Simulation summary

K2Li2SSe (P4mm)
functional: CAM-B3LYP
volume: 22.8 Å³/atom

LaGd2Pb9 (P-3m1)
functional: GGA-PBEsol
net moment: 1.13 μB/atom

orthorhombic ordered Sr2Zn0.5Cd0.5 (Cmmm)
functional: GGA-PBEsol
energy of formation: -0.16 eV/atom

tetragonal Al2ScZr3 (P-4m2)
functional: MS0
volume: 21.5 Å³/atom

In2TeS (R3m)
functional: PET-MAD-S 1.6 (machine-learned potential)
energy of formation: -0.44 eV/atom

tetragonal AlNb2W (P4/mmm)
functional: GGA-PBEsol
resistivity times mean free path, ρλ (mean over directions): 12.24 10⁻¹⁶ Ω m²
resistivity times mean free path, ρλ (in the basal plane): 11.12 10⁻¹⁶ Ω m²
resistivity times mean free path, ρλ (along c): 15.32 10⁻¹⁶ Ω m²
Poisson's ratio (Hill average): 0.325
longitudinal speed of sound in a polycrystal: 5.423 km/s
transverse speed of sound in a polycrystal: 2.762 km/s

NaInTe2 (C2)
functional: TASK
hole mass (harmonic mean over directions): 0.530 m_e

InGa3N2As2 (R3m)
functional: LDA
volume: 17.4 Å³/atom

8H-SZn, +0.8% biaxial strain in the (11-20) plane
functional: r²SCAN
lowest optical phonon at the zone centre (negative if imaginary): 33.67 cm⁻¹
mean electronic relative permittivity: 5.421
long-wavelength refractive index (mean over directions): 2.328
experimental value: unstrained SZn (phase not stated): refractive index = 2.3 (visible spectrum); unstrained SZn (zinc blende, F-43m): electronic permittivity = 5.1

Ruddlesden-Popper Ba2O4Sn, +1% uniaxial strain along [001]
functional: GGA-PBEsol
calculated smallest direct gap: 3.020 eV

orthorhombic MnP (Cmcm)
functional: HSE
lowest optical phonon at the zone centre (negative if imaginary): -220.5 cm⁻¹

D022 Al3Ta, -1.5% biaxial strain in the (100) plane
functional: r²SCAN
lowest optical phonon at the zone centre (negative if imaginary): 172.1 cm⁻¹